Computed values

We ran HSE06 on PbSnS2 (Cm) and found that its calculated E_gap is 0.8 eV. In the lab, PbSnS2 (Pnma) shows an optical gap of 1.05 eV.
When Lu₂OSeF₂ (R3̄m, no. 166) is calculated with RS-DDH+SOC, the calculated E_gap is 4.1 eV.
When ordered Cd₀.₅Zn₀.₅S (Pmn2₁, no. 31) is calculated with HSE03, the calculated E_gap is 2.4 eV.
We ran r2SCAN+D3(BJ) on 15R-silicon carbide ((112̄0) plane strained biaxially by +1.6%) and found that its calculated E_gap is 2.1 eV. Measurements on unstrained SiC (15R, R3m) find a band gap of 3.0 eV (indirect).
We ran HSE06 on YZrAl (P4/nmm) and found that its calculated E_gap is 0.0 eV.
We ran HSE06 on CsRbTeF₆ (P3, no. 143) ((0001) plane strained biaxially by -0.5%) and found that its calculated E_gap is 6.2 eV.
We ran HSE06 on intermetallic PdAuCuSn (P1̄, no. 2) and found that its calculated E_gap is 0.0 eV.
We ran r²SCAN on Mg3Y3PtSi2 (P-62m) and found that its calculated E_gap is 0.0 eV.